With r²SCAN+rVV10, we obtain for As2Te2Se (R-3m) an energy above hull (E_hull) of 2 meV atom⁻¹, an atomization energy per atom of 2.82 eV atom⁻¹, a mass density of 6.03 g/cc and a formation energy E_f calculated with spin–orbit coupling (SOC) of -0.046 eV atom⁻¹.